First-principles data

Task: estimate the DFT-PBE result for RuNiSi₂ (P2₁).
Answer: shear modulus (Hill average) 95.44 GPa, Young's modulus (Hill average) 248.7 GPa, Poisson's ratio (Hill average) 0.303, longitudinal speed of sound in a polycrystal 6.807 km/s, transverse speed of sound in a polycrystal 3.620 km/s and elastic Debye temperature 521.6 K

Task: estimate the PET-OMat-S (machine-learned potential) result for CrW3 (Fm-3m).
Answer: shear modulus (Hill average) 123.8 GPa, Young's modulus (Hill average) 322.4 GPa, highest zone-centre vibration of the computed cell 235.7 cm⁻¹, energy of mixing from Cr and W in the Im-3m structure 63.77 meV/atom, Poisson's ratio (Hill average) 0.302 and longitudinal speed of sound in a polycrystal 5.130 km/s

Task: estimate the AM05 result for Ca3Ag3AsP2 (P-62m).
Answer: shear modulus (Hill average) 45.99 GPa, Young's modulus (Hill average) 114.3 GPa, elastic constant C11 129.3 GPa, elastic constant C12 38.80 GPa, elastic constant C13 49.05 GPa and elastic constant C33 133.4 GPa

Q: What does PET-OMAD-S (machine-learned potential) give for CuAu-ordered Ga₂AsP?
A: The shear modulus (Hill average) is 41.10 GPa, the Young's modulus (Hill average) is 103.5 GPa, the highest zone-centre vibration of the computed cell is 339.6 cm⁻¹, the energy of mixing from GaAs and GaP in the F-43m structure is 6.130 meV/atom, the Poisson's ratio (Hill average) is 0.259 and the longitudinal speed of sound in a polycrystal is 5.148 km/s.